DFT results

When MoWIrCu (F222) is calculated with HSE06, the DOS within ~0.4 eV of E<sub>F</sub> is 0.658 states/eV per atom, the maximum zone-centre vibrational frequency of the computational cell is 238.7 cm-1 and the mixing enthalpy with respect to I4/mmm W<sub>2</sub>IrCu and I4/mmm Mo<sub>2</sub>IrCu is -8.934 meV per atom.
When Sn<sub>2</sub>Cd<sub>2</sub>SeTe<sub>3</sub> (R3m) is calculated with HSE12+SOC, the computed band gap is 0.0 eV.